{"compound": "TlBeScS₃", "space_group": "Cmcm, No. 63", "method": "r2SCAN shifted to the HSE06 gap", "refractive index at long wavelengths": 2.49, "electronic permittivity": 6.22, "refractive index at 589 nm": 2.66, "birefringence at long wavelengths": 0.057, "birefringence at 589 nm": 0.073, "Abbe number": 11}
{"compound": "ordered Cs₁.₅Rb₀.₅SeO₃", "space_group": "P3̄m1, No. 164", "method": "r2SCAN+rVV10 shifted to the HSE06 gap", "refractive index at long wavelengths": 1.69, "electronic permittivity": 2.85, "refractive index at 589 nm": 1.71, "birefringence at long wavelengths": 0.074, "birefringence at 589 nm": 0.079, "Abbe number": 43}
{"compound": "Rb₂UO₂Cl₄·2H₂O", "space_group": "P1̄, No. 2", "method": "r2SCAN shifted to the HSE06 gap + spin-orbit coupling", "refractive index at long wavelengths": 1.63, "electronic permittivity": 2.65, "refractive index at 589 nm": 1.65, "birefringence at long wavelengths": 0.019, "birefringence at 589 nm": 0.030, "Abbe number": 34}
{"compound": "AgZnNiF₆", "space_group": "C2/c, No. 15", "method": "r2SCAN+U shifted to the HSE06 gap", "refractive index at long wavelengths": 1.78, "electronic permittivity": 3.17, "refractive index at 589 nm": 2.02, "birefringence at long wavelengths": 0.108, "birefringence at 589 nm": 0.178, "onset of direct absorption at 1 per μm [eV]": 2.27}